Relaxed structures from a DFT study of these cases:
- atomic B on the Si-terminated MnP-type RhSi(011) surface; axes b < a < c, 1.3 B atoms/nm²
- subsurface interstitial B under the Si-terminated MnP-type RhSi(011) surface; axes b < a < c, 1.3 B atoms/nm²
- inward diffusion of B at the Si-terminated MnP-type RhSi(011) surface; axes b < a < c, 1.3 B atoms/nm²
- outward diffusion of B at the Si-terminated MnP-type RhSi(011) surface; axes b < a < c, 1.3 B atoms/nm²
- the transition state for diffusion of B into the Si-terminated MnP-type RhSi(011) surface; axes b < a < c, 1.3 B atoms/nm²

They can include metastable forms, forms that only their symmetry keeps from distorting, and reference structures, such as a clean host or a free molecule. Many lattices were held, and may come from another functional. Learned potentials proposed many of the starting structures, and made any amorphous part.

A slab (1 B, 32 Rh and 32 Si atoms), relaxed in rev-vdW-DF2 with the first 20 atoms held:
65
Lattice="9.0261 0 0 -2.1576 8.7645 0 0 0 23.6" pbc="T T F"
Si 0.008 1.305 5.5
Si 6.682 4.062 5.5
Si 3.442 5.688 5.5
Si 1.09 8.444 5.5
Rh -0.078 3.615 6.226
Rh 4.418 3.594 6.226
Rh -1.174 7.976 6.226
Rh 3.356 7.998 6.226
Rh 2.271 1.739 6.491
Rh 6.801 1.761 6.491
Rh 1.209 6.143 6.491
Rh 5.705 6.121 6.491
Si 4.537 1.292 7.217
Si 2.185 4.05 7.217
Si -1.054 5.675 7.217
Si 5.619 8.432 7.217
Si 1.077 0.468 8.293
Si 7.751 3.225 8.293
Si 4.511 4.85 8.293
Si 2.159 7.607 8.293
Rh 4.445 7.152 9.041
Rh 5.505 2.729 9.063
Rh 1.018 2.77 9.063
Rh -0.087 7.11 9.053
Rh 3.352 0.874 9.289
Rh 7.898 0.923 9.28
Rh 2.297 5.302 9.281
Rh 6.779 5.258 9.27
Si 5.635 0.45 10
Si 3.271 3.195 10.004
Si 0.025 4.83 10.012
Si 6.699 7.562 9.978
Si -0.215 2.394 11.105
Si 5.583 4.011 11.105
Si 3.214 6.75 11.09
Si -0.018 8.398 11.095
Rh 6.544 1.929 11.833
Rh 2.062 1.953 11.81
Rh 0.943 6.304 11.822
Rh 5.494 6.32 11.789
Rh 4.401 0.051 12.019
Rh 8.941 0.094 11.989
Rh 3.363 4.464 12.04
Rh 7.832 4.442 12.051
Si 4.537 8.364 12.712
Si 4.323 2.363 12.812
Si 1.088 4.007 12.775
Si -1.318 6.745 12.8
Si 0.906 1.432 13.921
Si 1.105 7.547 13.95
Si 6.705 3.136 14.021
Si 4.366 5.874 13.984
Rh 7.647 0.975 14.446
Rh 3.228 1.105 14.54
Rh 2.069 5.36 14.533
Rh 6.657 5.466 14.619
Rh 3.334 7.966 14.664
Rh -0.06 3.531 14.776
Rh 4.485 3.588 14.83
Rh -1.137 7.961 14.792
Si 2.201 3.096 15.339
Si -0.134 5.852 15.342
Si 5.381 1.501 15.633
Si 5.639 7.446 15.615
B 6.692 0.18 16.201

A slab (1 B, 32 Rh and 32 Si atoms), relaxed in rev-vdW-DF2 with the first 20 atoms held:
65
Lattice="9.0261 0 0 -2.1576 8.7645 0 0 0 23.6" pbc="T T F"
Si 0.008 1.305 5.5
Si 6.682 4.062 5.5
Si 3.442 5.688 5.5
Si 1.09 8.444 5.5
Rh -0.078 3.615 6.226
Rh 4.418 3.594 6.226
Rh -1.174 7.976 6.226
Rh 3.356 7.998 6.226
Rh 2.271 1.739 6.491
Rh 6.801 1.761 6.491
Rh 1.209 6.143 6.491
Rh 5.705 6.121 6.491
Si 4.537 1.292 7.217
Si 2.185 4.05 7.217
Si -1.054 5.675 7.217
Si 5.619 8.432 7.217
Si 1.077 0.468 8.293
Si 7.751 3.225 8.293
Si 4.511 4.85 8.293
Si 2.159 7.607 8.293
Rh 1.001 2.78 9.02
Rh -0.09 7.107 9.047
Rh 5.507 2.728 9.057
Rh 4.441 7.146 9.075
Rh 3.348 0.876 9.249
Rh 7.881 0.914 9.272
Rh 6.79 5.246 9.293
Rh 2.298 5.309 9.289
Si 5.607 0.439 10.042
Si 3.299 3.207 9.965
Si 0.045 4.839 10.045
Si 6.704 7.552 9.973
Si -0.217 2.382 11.065
Si 5.624 3.978 11.137
Si 3.259 6.74 11.144
Si 0.056 8.329 11.094
Rh 2.089 1.919 11.66
Rh 6.575 1.883 11.851
Rh 1.008 6.279 11.928
Rh 5.538 6.3 11.861
Rh 8.936 0.071 11.988
Rh 3.392 4.427 12.038
Rh 4.438 0.038 12.133
Rh 7.913 4.4 12.1
Si 1.165 3.945 12.826
Si 4.305 2.325 12.874
Si -1.225 6.77 12.882
Si 4.569 8.364 12.856
Si 1.125 1.244 13.646
Si 6.871 3.035 13.995
Si 4.445 5.707 13.991
Si 1.302 7.451 14.072
Rh 6.831 5.383 14.627
Rh 2.183 5.234 14.651
Rh 7.906 0.9 14.805
Rh 3.312 0.961 14.818
Rh 0.085 3.368 14.855
Rh 4.599 3.462 14.904
Rh 3.555 7.858 14.904
Rh -0.959 7.916 15.07
Si 5.62 1.397 15.429
Si 0.003 5.727 15.393
Si 5.79 7.347 15.391
B 1.018 1.436 15.633
Si 2.352 3.028 15.623

A slab (1 B, 32 Rh and 32 Si atoms), relaxed in rev-vdW-DF2 with the first 20 atoms held:
65
Lattice="9.0261 0 0 -2.1576 8.7645 0 0 0 23.6" pbc="T T F"
Si 0.008 1.305 5.5
Si 6.682 4.062 5.5
Si 3.442 5.688 5.5
Si 1.09 8.444 5.5
Rh -0.078 3.615 6.226
Rh 4.418 3.594 6.226
Rh -1.174 7.976 6.226
Rh 3.356 7.998 6.226
Rh 2.271 1.739 6.491
Rh 6.801 1.761 6.491
Rh 1.209 6.143 6.491
Rh 5.705 6.121 6.491
Si 4.537 1.292 7.217
Si 2.185 4.05 7.217
Si -1.054 5.675 7.217
Si 5.619 8.432 7.217
Si 1.077 0.468 8.293
Si 7.751 3.225 8.293
Si 4.511 4.85 8.293
Si 2.159 7.607 8.293
Rh 5.503 2.725 9.048
Rh 4.435 7.162 9.02
Rh 1.007 2.763 9.075
Rh -0.085 7.111 9.058
Rh 6.783 5.258 9.249
Rh 3.356 0.864 9.293
Rh 7.889 0.927 9.289
Rh 2.288 5.297 9.272
Si 5.637 0.456 10.044
Si 3.27 3.17 9.973
Si 0.015 4.822 10.042
Si 6.733 7.589 9.965
Si -0.176 2.358 11.144
Si 5.647 3.948 11.094
Si 3.216 6.764 11.065
Si 0.031 8.36 11.137
Rh 5.523 6.302 11.657
Rh 2.104 1.917 11.861
Rh 6.599 1.897 11.927
Rh 0.981 6.265 11.852
Rh 8.983 0.045 12.038
Rh 3.343 4.453 11.988
Rh 4.478 0.018 12.099
Rh 7.871 4.421 12.133
Si 4.597 8.328 12.824
Si 4.365 2.388 12.882
Si 1.133 3.979 12.853
Si -1.29 6.707 12.874
Si 4.561 5.628 13.643
Si 1.01 1.324 13.99
Si 1.277 7.42 13.995
Si 6.891 3.07 14.071
Rh 7.773 0.853 14.646
Rh 3.395 1.001 14.628
Rh 2.313 5.282 14.798
Rh 6.742 5.345 14.818
Rh 0.118 3.477 14.901
Rh 3.519 7.75 14.853
Rh -0.996 7.845 14.906
Rh 4.633 3.533 15.068
Si 5.594 1.345 15.394
Si 2.353 2.967 15.389
Si 0.024 5.778 15.422
B 4.455 5.82 15.629
Si 5.785 7.414 15.626

A slab (1 B, 32 Rh and 32 Si atoms), relaxed in rev-vdW-DF2 with the first 20 atoms held:
65
Lattice="9.0261 0 0 -2.1576 8.7645 0 0 0 23.6" pbc="T T F"
Si 0.008 1.305 5.5
Si 6.682 4.062 5.5
Si 3.442 5.688 5.5
Si 1.09 8.444 5.5
Rh -0.078 3.615 6.226
Rh 4.418 3.594 6.226
Rh -1.174 7.976 6.226
Rh 3.356 7.998 6.226
Rh 2.271 1.739 6.491
Rh 6.801 1.761 6.491
Rh 1.209 6.143 6.491
Rh 5.705 6.121 6.491
Si 4.537 1.292 7.217
Si 2.185 4.05 7.217
Si -1.054 5.675 7.217
Si 5.619 8.432 7.217
Si 1.077 0.468 8.293
Si 7.751 3.225 8.293
Si 4.511 4.85 8.293
Si 2.159 7.607 8.293
Rh -0.091 7.113 9.027
Rh 5.505 2.731 9.055
Rh 1.018 2.761 9.07
Rh 4.446 7.146 9.066
Rh 3.351 0.877 9.279
Rh 7.887 0.914 9.287
Rh 2.295 5.304 9.281
Rh 6.791 5.257 9.284
Si 5.622 0.439 10.031
Si 3.282 3.203 9.98
Si 0.043 4.831 10.042
Si 6.705 7.568 10.012
Si -0.192 2.346 11.102
Si 5.652 3.972 11.101
Si 3.289 6.721 11.129
Si 0.045 8.301 11.078
Rh 2.087 1.901 11.799
Rh 6.604 1.861 11.88
Rh 1.038 6.267 11.912
Rh 5.551 6.263 11.863
Rh 3.383 4.415 12.042
Rh 9.007 0.033 12.059
Rh 7.917 4.386 12.096
Rh 4.463 0.037 12.178
Si -1.213 6.699 12.842
Si 4.474 2.458 12.868
Si 1.155 3.968 12.864
Si 4.617 8.311 12.853
B 2.935 0.877 13.32
Si 4.458 5.671 14.007
Si 0.999 1.374 14.086
Si 6.859 3.027 14.054
Si 1.308 7.419 14.103
Rh 7.792 0.854 14.668
Rh 2.214 5.232 14.691
Rh 6.803 5.344 14.655
Rh 0.079 3.44 14.88
Rh 3.509 7.838 14.881
Rh -0.983 7.852 14.901
Rh 4.608 3.421 14.994
Rh 3.321 0.944 15.223
Si -0.011 5.754 15.415
Si 5.769 7.343 15.378
Si 5.661 1.368 15.559
Si 2.314 3.049 15.583

A slab (1 B, 32 Rh and 32 Si atoms), relaxed in rev-vdW-DF2 with the first 20 atoms held:
65
Lattice="9.0261 0 0 -2.1576 8.7645 0 0 0 23.6" pbc="T T F"
Si 0.008 1.305 5.5
Si 6.682 4.062 5.5
Si 3.442 5.688 5.5
Si 1.09 8.444 5.5
Rh -0.078 3.615 6.226
Rh 4.418 3.594 6.226
Rh -1.174 7.976 6.226
Rh 3.356 7.998 6.226
Rh 2.271 1.739 6.491
Rh 6.801 1.761 6.491
Rh 1.209 6.143 6.491
Rh 5.705 6.121 6.491
Si 4.537 1.292 7.217
Si 2.185 4.05 7.217
Si -1.054 5.675 7.217
Si 5.619 8.432 7.217
Si 1.077 0.468 8.293
Si 7.751 3.225 8.293
Si 4.511 4.85 8.293
Si 2.159 7.607 8.293
Rh 5.502 2.735 9.047
Rh 1.017 2.764 9.065
Rh -0.088 7.114 9.06
Rh 4.452 7.149 9.052
Rh 3.347 0.881 9.277
Rh 7.891 0.924 9.295
Rh 2.304 5.296 9.288
Rh 6.783 5.26 9.275
Si 5.631 0.451 10.001
Si 3.28 3.189 10.008
Si 0.028 4.817 10.005
Si 6.703 7.573 10
Si -0.176 2.359 11.109
Si 5.617 3.977 11.107
Si 3.246 6.748 11.101
Si 0.013 8.388 11.102
Rh 2.095 1.92 11.847
Rh 0.97 6.278 11.816
Rh 5.523 6.3 11.812
Rh 6.599 1.927 11.929
Rh 4.441 0.048 12.028
Rh 8.952 0.073 12.051
Rh 3.385 4.443 12.052
Rh 7.864 4.403 12.099
Si 4.376 2.366 12.82
Si 1.124 3.974 12.775
Si -1.261 6.728 12.768
Si 4.54 8.357 12.786
B 7.074 3.089 13.682
Si 4.387 5.776 13.939
Si 1.2 7.515 13.936
Si 0.914 1.411 13.953
Rh 7.655 1.03 14.587
Rh 3.239 1.055 14.551
Rh 2.091 5.308 14.551
Rh 6.682 5.331 14.619
Rh -1.121 7.898 14.796
Rh 3.433 7.874 14.803
Rh -0.052 3.521 14.858
Rh 4.507 3.556 14.874
Si 5.414 1.382 15.329
Si -0.067 5.865 15.312
Si 2.243 3.062 15.357
Si 5.676 7.439 15.355
Si 6.787 3.273 15.863

A slab (1 B, 32 Rh and 32 Si atoms), relaxed in rev-vdW-DF2 with the first 20 atoms held:
65
Lattice="9.0261 0 0 -2.1576 8.7645 0 0 0 23.6" pbc="T T F"
Si 0.008 1.305 5.5
Si 6.682 4.062 5.5
Si 3.442 5.688 5.5
Si 1.09 8.444 5.5
Rh -0.078 3.615 6.226
Rh 4.418 3.594 6.226
Rh -1.174 7.976 6.226
Rh 3.356 7.998 6.226
Rh 2.271 1.739 6.491
Rh 6.801 1.761 6.491
Rh 1.209 6.143 6.491
Rh 5.705 6.121 6.491
Si 4.537 1.292 7.217
Si 2.185 4.05 7.217
Si -1.054 5.675 7.217
Si 5.619 8.432 7.217
Si 1.077 0.468 8.293
Si 7.751 3.225 8.293
Si 4.511 4.85 8.293
Si 2.159 7.607 8.293
Rh 5.431 2.773 8.918
Rh 0.985 2.751 9.063
Rh -0.072 7.103 9.076
Rh 4.469 7.13 9.09
Rh 3.345 0.888 9.272
Rh 7.887 0.879 9.337
Rh 6.792 5.232 9.298
Rh 2.322 5.272 9.306
Si 5.541 0.279 10.101
Si 3.233 3.162 10.103
Si 0.053 4.806 10.096
Si 6.758 7.539 10.108
B 6.626 2.164 10.364
Si 0.027 2.252 11.221
Si 5.715 3.904 11.226
Si 3.397 6.627 11.204
Si 0.173 8.268 11.181
Rh 2.257 1.784 12.002
Rh 1.133 6.166 11.951
Rh 5.663 6.188 11.966
Rh -1.004 4.293 12.175
Rh 3.525 4.31 12.157
Rh -2.063 8.707 12.188
Rh 2.464 8.68 12.24
Rh 6.772 1.745 12.259
Si -1.081 6.617 12.939
Si 4.473 2.247 13.01
Si 1.253 3.859 12.954
Si 4.71 8.176 13.003
Si 1.148 1.251 14.14
Si 4.603 5.633 14.132
Si 1.416 7.349 14.116
Si 7.025 3.001 14.293
Rh 2.339 5.155 14.728
Rh 7.92 0.779 14.788
Rh 3.493 0.893 14.778
Rh 6.94 5.294 14.769
Rh 0.228 3.363 15.035
Rh 3.637 7.714 15.032
Rh -0.846 7.77 14.997
Rh 4.742 3.401 15.051
Si 5.714 1.275 15.531
Si 2.477 2.901 15.525
Si 0.152 5.687 15.492
Si 5.915 7.288 15.541

A slab (1 B, 32 Rh and 32 Si atoms), relaxed in rev-vdW-DF2 with the first 20 atoms held:
65
Lattice="9.0261 0 0 -2.1576 8.7645 0 0 0 23.6" pbc="T T F"
Si 0.008 1.305 5.5
Si 6.682 4.062 5.5
Si 3.442 5.688 5.5
Si 1.09 8.444 5.5
Rh -0.078 3.615 6.226
Rh 4.418 3.594 6.226
Rh -1.174 7.976 6.226
Rh 3.356 7.998 6.226
Rh 2.271 1.739 6.491
Rh 6.801 1.761 6.491
Rh 1.209 6.143 6.491
Rh 5.705 6.121 6.491
Si 4.537 1.292 7.217
Si 2.185 4.05 7.217
Si -1.054 5.675 7.217
Si 5.619 8.432 7.217
Si 1.077 0.468 8.293
Si 7.751 3.225 8.293
Si 4.511 4.85 8.293
Si 2.159 7.607 8.293
Rh 1.038 2.753 9.022
Rh 5.447 2.76 9.049
Rh -0.099 7.107 9.075
Rh 4.495 7.142 9.097
Rh 3.348 0.869 9.289
Rh 6.807 5.177 9.346
Rh 2.326 5.301 9.289
Rh 7.834 0.997 9.383
Si 0.107 4.813 10.035
Si 5.573 0.365 10.097
Si 3.215 3.159 10.09
Si 6.719 7.552 10.08
B 7.131 2.907 10.369
Si 0.042 2.199 11.189
Si 3.324 6.653 11.176
Si 0.104 8.271 11.174
Si 5.511 3.896 11.263
Rh 1.047 6.154 11.916
Rh 5.584 6.189 11.943
Rh 2.202 1.774 12.014
Rh 7.921 4.236 12.02
Rh 6.66 1.766 12.075
Rh 3.391 4.342 12.163
Rh -2.139 8.701 12.171
Rh 2.369 8.676 12.183
Si 1.144 3.854 12.94
Si -1.153 6.592 12.876
Si 4.408 2.233 12.98
Si 4.616 8.2 12.957
Si 1.057 1.238 14.134
Si 4.49 5.61 14.106
Si 1.335 7.332 14.094
Si 6.923 2.939 14.181
Rh 6.854 5.253 14.634
Rh 3.405 0.875 14.748
Rh 2.234 5.138 14.736
Rh 7.822 0.755 14.751
Rh -0.944 7.744 14.938
Rh 0.116 3.338 14.996
Rh 4.659 3.374 15.016
Rh 3.549 7.7 14.996
Si 5.627 1.256 15.519
Si 2.385 2.887 15.499
Si 0.039 5.666 15.456
Si 5.829 7.248 15.465

A slab (1 B, 32 Rh and 32 Si atoms), relaxed in rev-vdW-DF2 with the first 20 atoms held:
65
Lattice="9.0261 0 0 -2.1576 8.7645 0 0 0 23.6" pbc="T T F"
Si 0.008 1.305 5.5
Si 6.682 4.062 5.5
Si 3.442 5.688 5.5
Si 1.09 8.444 5.5
Rh -0.078 3.615 6.226
Rh 4.418 3.594 6.226
Rh -1.174 7.976 6.226
Rh 3.356 7.998 6.226
Rh 2.271 1.739 6.491
Rh 6.801 1.761 6.491
Rh 1.209 6.143 6.491
Rh 5.705 6.121 6.491
Si 4.537 1.292 7.217
Si 2.185 4.05 7.217
Si -1.054 5.675 7.217
Si 5.619 8.432 7.217
Si 1.077 0.468 8.293
Si 7.751 3.225 8.293
Si 4.511 4.85 8.293
Si 2.159 7.607 8.293
Rh 1.006 2.782 9.05
Rh -0.091 7.129 9.027
Rh 5.498 2.725 9.072
Rh 4.435 7.146 9.096
Rh 3.301 0.922 9.167
Rh 7.927 0.9 9.309
Rh 6.792 5.244 9.296
Rh 2.288 5.319 9.277
Si 5.704 0.402 10.11
Si 3.269 3.257 10.067
Si 0.052 4.827 10.097
Si 6.72 7.546 10.065
B 3.817 0.825 11.059
Si -0.045 2.276 11.164
Si 5.751 3.848 11.181
Si 3.409 6.568 11.191
Si 0.073 8.104 11.19
Rh 2.229 1.766 11.975
Rh 6.727 1.761 11.994
Rh 1.167 6.142 12.039
Rh 5.68 6.161 11.95
Rh -2.047 8.713 12.15
Rh -1.006 4.301 12.172
Rh 3.524 4.281 12.199
Rh 2.57 8.554 12.432
Si 4.527 2.254 13.028
Si 1.238 3.843 12.964
Si -1.092 6.599 12.984
Si 4.834 8.19 12.994
Si 7.035 2.933 14.131
Si 4.607 5.584 14.117
Si 1.182 1.211 14.153
Si 1.406 7.298 14.223
Rh 7.956 0.732 14.783
Rh 3.519 0.875 14.805
Rh 2.342 5.118 14.77
Rh 6.952 5.237 14.774
Rh 0.223 3.306 15.022
Rh -0.828 7.732 15.044
Rh 3.652 7.698 14.994
Rh 4.777 3.364 15.07
Si 5.763 1.258 15.528
Si 2.495 2.872 15.532
Si 0.14 5.615 15.546
Si 5.924 7.233 15.518

A slab (1 B, 32 Rh and 32 Si atoms), relaxed in rev-vdW-DF2 with the first 20 atoms held:
65
Lattice="9.0261 0 0 -2.1576 8.7645 0 0 0 23.6" pbc="T T F"
Si 0.008 1.305 5.5
Si 6.682 4.062 5.5
Si 3.442 5.688 5.5
Si 1.09 8.444 5.5
Rh -0.078 3.615 6.226
Rh 4.418 3.594 6.226
Rh -1.174 7.976 6.226
Rh 3.356 7.998 6.226
Rh 2.271 1.739 6.491
Rh 6.801 1.761 6.491
Rh 1.209 6.143 6.491
Rh 5.705 6.121 6.491
Si 4.537 1.292 7.217
Si 2.185 4.05 7.217
Si -1.054 5.675 7.217
Si 5.619 8.432 7.217
Si 1.077 0.468 8.293
Si 7.751 3.225 8.293
Si 4.511 4.85 8.293
Si 2.159 7.607 8.293
Rh 5.499 2.734 9.039
Rh 1.01 2.773 9.037
Rh -0.085 7.119 9.073
Rh 4.458 7.146 9.063
Rh 3.343 0.883 9.309
Rh 7.902 0.918 9.276
Rh 2.304 5.302 9.279
Rh 6.786 5.263 9.278
Si 5.638 0.434 10.003
Si 3.257 3.192 10.002
Si 0.045 4.824 9.996
Si 6.709 7.581 10.032
Si -0.124 2.34 11.106
Si 5.631 3.97 11.084
Si 3.269 6.719 11.112
Si 0.031 8.377 11.135
Rh 6.649 1.853 11.825
Rh 1.007 6.251 11.847
Rh 5.519 6.283 11.854
Rh 2.107 1.944 11.983
Rh 7.846 4.426 12.011
Rh 4.452 0.014 12.052
Rh 9.006 0.043 12.094
Rh 3.417 4.371 12.079
Si 4.539 2.281 12.782
Si -1.221 6.712 12.836
Si 4.571 8.336 12.846
Si 0.975 3.992 12.866
B 2.773 3.086 13.779
Si 6.893 3.054 14.002
Si 4.469 5.764 14.016
Si 1.294 7.434 14.008
Si 0.989 1.381 14.125
Rh 3.354 1.045 14.63
Rh 2.211 5.123 14.605
Rh 6.796 5.373 14.631
Rh 7.763 0.861 14.69
Rh 4.616 3.475 14.84
Rh 3.476 7.819 14.887
Rh -0.959 7.859 14.883
Rh 0.003 3.438 14.987
Si 5.588 1.382 15.444
Si 0.007 5.758 15.388
Si 5.783 7.373 15.397
Si 2.251 2.939 15.88

A slab (1 B, 32 Rh and 32 Si atoms), relaxed in rev-vdW-DF2 with the first 20 atoms held:
65
Lattice="9.0261 0 0 -2.1576 8.7645 0 0 0 23.6" pbc="T T F"
Si 0.008 1.305 5.5
Si 6.682 4.062 5.5
Si 3.442 5.688 5.5
Si 1.09 8.444 5.5
Rh -0.078 3.615 6.226
Rh 4.418 3.594 6.226
Rh -1.174 7.976 6.226
Rh 3.356 7.998 6.226
Rh 2.271 1.739 6.491
Rh 6.801 1.761 6.491
Rh 1.209 6.143 6.491
Rh 5.705 6.121 6.491
Si 4.537 1.292 7.217
Si 2.185 4.05 7.217
Si -1.054 5.675 7.217
Si 5.619 8.432 7.217
Si 1.077 0.468 8.293
Si 7.751 3.225 8.293
Si 4.511 4.85 8.293
Si 2.159 7.607 8.293
Rh 5.5 2.727 8.992
Rh 1.007 2.772 9.077
Rh -0.086 7.112 9.064
Rh 4.452 7.146 9.059
Rh 3.355 0.872 9.296
Rh 7.897 0.916 9.269
Rh 2.305 5.289 9.301
Rh 6.783 5.27 9.29
Si 5.641 0.432 10.019
Si 3.271 3.186 10.028
Si 6.716 7.588 10.018
Si 0.026 4.822 10.057
Si 5.674 3.902 11
Si -0.139 2.337 11.138
Si 3.279 6.714 11.111
Si 0.049 8.332 11.13
Rh 6.652 1.813 11.854
Rh 2.121 1.898 11.888
Rh 1.032 6.2 11.902
Rh 5.525 6.298 11.884
Rh 9.012 0.024 12.086
Rh 3.532 4.385 12.116
Rh 2.307 8.741 12.069
Rh 7.806 4.419 12.173
Si 4.415 2.228 12.794
Si 1.183 3.947 12.866
Si -1.157 6.773 12.921
Si 4.592 8.358 12.894
B 5.754 4.572 13.112
Si 1.08 1.322 14.043
Si 1.332 7.448 14.048
Si 7.022 2.99 14.07
Si 4.456 5.887 14.151
Rh 7.868 0.865 14.745
Rh 3.436 1.007 14.671
Rh 2.253 5.257 14.677
Rh 4.699 3.519 14.757
Rh 6.85 5.393 14.793
Rh 0.151 3.463 14.94
Rh -0.905 7.859 14.998
Rh 3.541 7.886 14.964
Si 5.647 1.433 15.433
Si 2.417 2.999 15.398
Si 0.1 5.778 15.481
Si 5.846 7.422 15.54

A slab (1 B, 32 Rh and 32 Si atoms), relaxed in rev-vdW-DF2 with the first 20 atoms held:
65
Lattice="9.0261 0 0 -2.1576 8.7645 0 0 0 23.6" pbc="T T F"
Si 0.008 1.305 5.5
Si 6.682 4.062 5.5
Si 3.442 5.688 5.5
Si 1.09 8.444 5.5
Rh -0.078 3.615 6.226
Rh 4.418 3.594 6.226
Rh -1.174 7.976 6.226
Rh 3.356 7.998 6.226
Rh 2.271 1.739 6.491
Rh 6.801 1.761 6.491
Rh 1.209 6.143 6.491
Rh 5.705 6.121 6.491
Si 4.537 1.292 7.217
Si 2.185 4.05 7.217
Si -1.054 5.675 7.217
Si 5.619 8.432 7.217
Si 1.077 0.468 8.293
Si 7.751 3.225 8.293
Si 4.511 4.85 8.293
Si 2.159 7.607 8.293
Rh 1.018 2.771 9.027
Rh 5.51 2.733 9.069
Rh -0.086 7.121 9.067
Rh 4.454 7.149 9.056
Rh 3.345 0.886 9.281
Rh 7.897 0.919 9.278
Rh 2.309 5.295 9.284
Rh 6.787 5.269 9.287
Si 5.623 0.43 9.98
Si 3.266 3.186 10.041
Si 0.045 4.827 10.012
Si 6.706 7.583 10.029
Si -0.1 2.357 11.078
Si 5.623 4.006 11.102
Si 3.284 6.712 11.102
Si 0.049 8.349 11.129
Rh 6.604 1.9 11.805
Rh 2.112 1.876 11.912
Rh 1.033 6.262 11.86
Rh 5.563 6.289 11.879
Rh 4.469 0.041 12.042
Rh 3.422 4.414 12.094
Rh 7.911 4.393 12.057
Rh 8.975 0.045 12.178
Si 1.152 3.959 12.838
Si -1.178 6.678 12.849
Si 4.371 2.312 12.857
Si 4.476 8.221 12.865
B 7.808 1.33 13.329
Si 1.335 7.464 14.005
Si 1.044 1.34 14.103
Si 6.844 3.085 14.083
Si 4.481 5.768 14.051
Rh 2.217 5.266 14.648
Rh 3.385 0.983 14.68
Rh 6.813 5.38 14.658
Rh 0.077 3.463 14.891
Rh 4.616 3.486 14.87
Rh -0.992 7.866 14.877
Rh 3.559 7.858 14.982
Rh 7.813 0.934 15.232
Si 2.348 3.019 15.408
Si 0.028 5.79 15.374
Si 5.527 1.41 15.574
Si 5.802 7.325 15.553

A slab (1 B, 32 Rh and 32 Si atoms), relaxed in rev-vdW-DF2 with the first 20 atoms held:
65
Lattice="9.0261 0 0 -2.1576 8.7645 0 0 0 23.6" pbc="T T F"
Si 0.008 1.305 5.5
Si 6.682 4.062 5.5
Si 3.442 5.688 5.5
Si 1.09 8.444 5.5
Rh -0.078 3.615 6.226
Rh 4.418 3.594 6.226
Rh -1.174 7.976 6.226
Rh 3.356 7.998 6.226
Rh 2.271 1.739 6.491
Rh 6.801 1.761 6.491
Rh 1.209 6.143 6.491
Rh 5.705 6.121 6.491
Si 4.537 1.292 7.217
Si 2.185 4.05 7.217
Si -1.054 5.675 7.217
Si 5.619 8.432 7.217
Si 1.077 0.468 8.293
Si 7.751 3.225 8.293
Si 4.511 4.85 8.293
Si 2.159 7.607 8.293
Rh 5.497 2.738 9.039
Rh 4.449 7.154 9.04
Rh 1.014 2.763 9.074
Rh -0.084 7.109 9.064
Rh 3.349 0.877 9.279
Rh 7.889 0.925 9.309
Rh 2.301 5.299 9.279
Rh 6.787 5.254 9.278
Si 5.626 0.457 10.003
Si 3.274 3.186 9.995
Si 0.032 4.82 10.032
Si 6.715 7.568 10.002
Si -0.183 2.351 11.134
Si 5.642 3.947 11.107
Si 3.278 6.732 11.084
Si 0.045 8.368 11.111
Rh 2.115 1.912 11.845
Rh 5.577 6.25 11.827
Rh 1.005 6.287 11.856
Rh 6.559 1.875 11.98
Rh 3.365 4.473 12.011
Rh 4.518 0.021 12.078
Rh 8.996 0.058 12.05
Rh 7.898 4.392 12.094
Si 1.135 3.965 12.836
Si -1.216 6.717 12.845
Si 4.656 8.198 12.782
Si 4.299 2.483 12.862
B 5.612 0.964 13.781
Si 1.031 1.353 14.006
Si 4.463 5.731 14.002
Si 1.254 7.434 14.017
Si 6.833 3.093 14.128
Rh 7.729 0.879 14.625
Rh 3.49 1.016 14.599
Rh 2.189 5.267 14.63
Rh 6.801 5.407 14.687
Rh 3.51 7.841 14.837
Rh 0.078 3.438 14.879
Rh -0.979 7.906 14.884
Rh 4.6 3.562 14.979
Si 2.35 3.002 15.391
Si 0.004 5.771 15.396
Si 5.774 7.396 15.447
Si 5.621 1.496 15.887

A slab (1 B, 32 Rh and 32 Si atoms), relaxed in rev-vdW-DF2 with the first 20 atoms held:
65
Lattice="9.0261 0 0 -2.1576 8.7645 0 0 0 23.6" pbc="T T F"
Si 0.008 1.305 5.5
Si 6.682 4.062 5.5
Si 3.442 5.688 5.5
Si 1.09 8.444 5.5
Rh -0.078 3.615 6.226
Rh 4.418 3.594 6.226
Rh -1.174 7.976 6.226
Rh 3.356 7.998 6.226
Rh 2.271 1.739 6.491
Rh 6.801 1.761 6.491
Rh 1.209 6.143 6.491
Rh 5.705 6.121 6.491
Si 4.537 1.292 7.217
Si 2.185 4.05 7.217
Si -1.054 5.675 7.217
Si 5.619 8.432 7.217
Si 1.077 0.468 8.293
Si 7.751 3.225 8.293
Si 4.511 4.85 8.293
Si 2.159 7.607 8.293
Rh -0.095 7.107 9.046
Rh 4.434 7.146 9.049
Rh 5.539 2.7 9.06
Rh 1.03 2.812 9.186
Rh 3.351 0.854 9.306
Rh 7.912 0.91 9.302
Rh 2.298 5.278 9.256
Rh 6.733 5.27 9.26
Si 3.427 3.146 10.013
Si -0.101 4.858 10.034
Si 5.638 0.405 10.058
Si 6.695 7.555 10.062
B 1.75 4.055 10.965
Si -0.191 2.258 11.2
Si 5.699 3.893 11.168
Si 3.374 6.686 11.152
Si 0.07 8.278 11.154
Rh 6.625 1.77 11.941
Rh 2.101 1.917 11.911
Rh 1.114 6.049 11.856
Rh 5.582 6.198 11.949
Rh -2.134 8.721 12.129
Rh 2.289 8.685 12.099
Rh 3.494 4.295 12.192
Rh 7.888 4.329 12.157
Si 4.431 2.207 12.929
Si -1.163 6.623 12.896
Si 4.604 8.245 12.909
Si 1.09 3.867 13.075
Si 1.069 1.269 14.089
Si 6.946 2.981 14.104
Si 4.512 5.65 14.113
Si 1.344 7.329 14.056
Rh 7.835 0.777 14.708
Rh 3.415 0.889 14.698
Rh 6.853 5.284 14.733
Rh 2.242 5.149 14.75
Rh 4.662 3.393 14.949
Rh -0.917 7.77 14.92
Rh 3.549 7.736 14.953
Rh 0.114 3.333 15.092
Si 5.645 1.295 15.45
Si 2.411 2.883 15.507
Si 0.049 5.686 15.489
Si 5.832 7.298 15.463
